DFT results

W(110) (clean surface), HfCl4 adsorbed on a full inhibitor layer of CF3C2H4SH (bound by CF3C2H4SH → C3H4SF3* + ½ H2; 6.1 per nm²), less one molecule per cell,, 1.48 nm² cell | transition-state theory on optB88-vdW//r²SCAN+rVV10 (remark: not checked against measurements; the reference layer relaxed to a lower form; with estimated vibrations) | log10 of the rate constant for non-dissociative desorption in s⁻¹ at 150 °C: 11.7 | log10 of the rate constant for non-dissociative desorption in s⁻¹ at 250 °C: 12.7
TiN(111), with a full layer of O in the places of the next N, and H on one O in three, carrying the product of O-H* + CoCp(CO)2 → O-Co(CO)2* + CpH, reaction Co(CO)2* + H2 → CoH(CO)2* + H* (with that H on an atom that held the fragment), 0.93 nm² cell, gas at 10 Pa | transition-state theory on r²SCAN+rVV10 (remark: not checked against measurements; includes a rearrangement of the surface; the precursor's own reaction is doubtful; with estimated vibrations) | log10 of the frequency factor for reaction of the adsorbed molecule in s⁻¹ at 250 °C: 12.7 | log10 of the first-order rate constant for reaction of the adsorbed species, in s⁻¹, at 250 °C: 7.8
amorphous SiO₂ slab terminated by 4.1 F per nm², reaction MoOCl4 → MoOCl3* + Cl*, 1.45 nm² cell, gas at 10 Pa | transition-state theory on optB88-vdW//r²SCAN+rVV10 (remark: r2SCAN+rVV10 missed its lab check on sticking probabilities; one patch of a glass that a learned potential made; the slab has a lower form; with estimated vibrations) | log10(net TOF / s⁻¹) at 150 °C, without competing reactions: -24.4 | log10(net TOF / s⁻¹) at 250 °C, without competing reactions: -19.9 | log10(net TOF / s⁻¹) at 350 °C, without competing reactions: -16.9 | log10(net TOF / s⁻¹) at 450 °C, without competing reactions: -14.6
a-HfO₂ (6.7 OH/nm²), HfCl4 adsorbed on a full inhibitor layer of p-toluidine (bound by toluidine + OH* → C7H8N* + H2O; 4.2 per nm²), 1.19 nm² cell, gas at 10 Pa | transition-state theory on ωB97M-V//r²SCAN+rVV10 (remark: not checked against measurements; one patch of a glass that a learned potential made; with estimated vibrations) | common logarithm of the fraction of sites occupied by the intact molecule at equilibrium at 250 °C, disregarding reactions: -9.1
bare Ru(0001), reaction Hf(NMe2)4 → C8H23HfN4* + H* (by C-H scission; Hf(NMe2)4 = tetrakis(dimethylamido)hafnium) at a full inhibitor layer of 1-hexene (bound by BuCHCH2 → C6H11* + ½ H2; 4.4 per nm²), 1.57 nm² cell | r²SCAN+rVV10 (remark: not checked against measurements; the inhibitors move aside, over an unknown barrier) | transition-state energy relative to the separated reactants: 1.69 eV | activation energy Ea referenced to the adsorbed state: 2.42 eV | change in transition-state energy on inhibition, inhibited minus uninhibited, most favourable site on each surface: 5.27 eV | reaction energy before product desorption, relative to the separated reactants: 0.89 eV
Cu(110) (clean surface), reaction HfCl4 → HfCl3* + Cl* at a full inhibitor layer of (dimethylamino)trimethylsilane (bound by SiMe3(NMe2) → SiC5H14N* + ½ H2; 1.9 per nm²), 1.08 nm² cell, gas at 10 Pa | transition-state theory on r²SCAN+rVV10 (remark: not checked against measurements; from a constrained structure, not a true saddle; the inhibitors move aside, over an unknown barrier; with estimated vibrations) | log10 of the frequency factor for reaction of the adsorbed molecule in s⁻¹ at 250 °C: 13.1 | log10 of the first-order rate constant for reaction of the adsorbed species, in s⁻¹, at 250 °C: 6.3
Mo(110) (clean surface), reaction MoF6 → MoF6* (between the inhibitors) at a full inhibitor layer of trimethoxy(propyl)silane (bound by Si(nPr)(OMe)3 → SiC5H13O2* + CH2O* + ½ H2; 2.0 per nm²), 1.54 nm² cell | rev-vdW-DF2//r²SCAN+rVV10 (remark: not checked against measurements; the top may be a constrained point on the way into the layer) | transition-state energy relative to the separated reactants: -1.40 eV
bare β-Mo2N(001), reaction MoCl5 → MoCl4* + Cl*, 1.44 nm² cell | RPBE//r²SCAN+rVV10 (remark: not checked against measurements; its electronic state is in doubt; r2SCAN+rVV10's magnetism here may be an artefact; the slab has a lower form) | reaction energy from the separated reactants to the adsorbed products, with the surface annealed: -4.62 eV